First-principles data

* Na2TiNi2S4 in C2/m, #12, (010) facet, 3.5 Å film: PBEsol surface energy γ 0.5 J/m^2
* CaPtGa2 in Cmcm, #63, (010) facet, 10.1 Å film: r2SCAN surface energy γ 0.9 J/m^2
* Mg3Y3Ir2Au in P-62m, #189, (10-10) facet, 6.4 Å film: optB88-vdW (remark: doubtful: it includes the strain energy of another functional's geometry) surface energy γ 1.3 J/m^2
* WAg in Cmme, #67, (100) facet, 7.9 Å film: PBEsol surface energy γ 2.0 J/m^2
* NiYb in Pnma, #62, (010) facet, 7.8 Å film: HSE06 (remark: doubtful: it includes the strain energy of another functional's geometry) surface energy γ 1.0 J/m^2
* Co2PtNiCu4 in P3m1, #156, (11-20) facet, 6.4 Å film: HISS (remark: doubtful: it includes the strain energy of another functional's geometry) surface energy γ 1.3 J/m^2
* InAl3PAs3 in P3m1, (11-20) surface, 6.1 Å film: CHGNet 0.3.0+D3(BJ) (machine-learned potential) surface energy γ 0.6 J/m^2
* PuRu in Pm-3m, (110) surface, 11.7 Å film: PBEsol (remark: doubtful) surface energy γ 1.4 J/m^2
* RuPt4Pd3 in I4/mmm, (100) surface, 7.7 Å film: HSE06 (remark: doubtful: it includes the strain energy of another functional's geometry) surface energy γ 2.0 J/m^2
* Mg2GaAl2 in P2/m, (100) surface, 13.0 Å film: r2SCAN surface energy γ 0.8 J/m^2
* MgLaCuZn in F-43m, #216, (110) facet, 9.7 Å film: r2SCAN surface energy γ 1.0 J/m^2
* rhombohedral barium bismuth oxide, (11-20) facet, 12.4 Å film: r2SCAN+rVV10 surface energy γ 0.8 J/m^2
* Ag3SeF2 in Immm, (010) surface, 5.2 Å film: r2SCAN surface energy γ 0.4 J/m^2
* Fe4PdNi7 in P-1, #2, (001) facet, 18.4 Å film: PBEsol surface energy γ 2.5 J/m^2
* YCuP in P-6m2, #187, (11-20) facet, 5.8 Å film: LDA (remark: doubtful: it includes the strain energy of another functional's geometry) surface energy γ 1.8 J/m^2
* VAu3 in P4/nmm, #129, (100) facet, 4.7 Å film: SevenNet-l3i5 (machine-learned potential) surface energy γ 1.3 J/m^2
* MgZn2SSe2 in Imm2, #44, (010) facet, 10.0 Å film: HSE06 surface energy γ 0.5 J/m^2
* Ca2Ir2Al3 in C2/m, #12, (100) facet, 9.4 Å film: N12 (remark: doubtful: it includes the strain energy of another functional's geometry) surface energy γ 1.4 J/m^2
* Au5Zn2 in C2/c, #15, (001) facet, 3.7 Å film: r2SCAN+D3(BJ)-ATM (remark: doubtful: it includes the strain energy of another functional's geometry) surface energy γ 1.2 J/m^2
* BaCrS3 in P63/mmc, #194, (10-10) facet, 5.7 Å film: PBEsol+SOC surface energy γ 0.3 J/m^2
* Ta2NbWC2 in P3m1, #156, (11-20) facet, 4.6 Å film: LDA (remark: doubtful: it includes the strain energy of another functional's geometry) surface energy γ 3.8 J/m^2
* NbTi2SiC4 in P3m1, #156, (11-20) facet, 8.1 Å film: WC (remark: doubtful: it includes the strain energy of another functional's geometry) surface energy γ 2.0 J/m^2
* BaIrRhP2 in I-4m2, #119, (100) facet, 7.8 Å film: HISS (remark: doubtful: it includes the strain energy of another functional's geometry) surface energy γ 0.9 J/m^2
* Ag3Cu2 in P4/nmm, (101) surface, 5.6 Å film: AM05 (remark: doubtful: it includes the strain energy of another functional's geometry) surface energy γ 1.4 J/m^2
* TiPd2 in I4/mmm, (001) surface, 17.2 Å film: HISS (remark: doubtful: it includes the strain energy of another functional's geometry) surface energy γ 1.8 J/m^2
* Pd2Ag7 in P-31m, (10-10) surface, 17.0 Å film: EAM (force field) surface energy γ 1.2 J/m^2
* potassium antimony hexafluoride in Fm-3m, #225, (001) facet, 13.6 Å film: MACE-MPA-0 (machine-learned potential) surface energy γ 0.1 J/m^2
* GaAlN2 in Pca21, #29, (100) facet, 10.9 Å film: r2SCAN surface energy γ 2.2 J/m^2
* Ti2As in Pnma, #62, (001) facet, 8.1 Å film: PET-MAD-S 1.6 (machine-learned potential) surface energy γ 1.9 J/m^2
* LaScPd2 in P4/mmm, (110) surface, 7.2 Å film: MACE-MPA-0 (machine-learned potential) surface energy γ 0.8 J/m^2
* K2NiF4-type distrontium titanate, (100) facet, 9.7 Å film: LDA (remark: doubtful: it includes the strain energy of another functional's geometry) surface energy γ 1.2 J/m^2
* Sr2CaAu in Pnma, #62, (110) facet, 9.4 Å film: N12-SX (remark: doubtful: it includes the strain energy of another functional's geometry) surface energy γ 0.6 J/m^2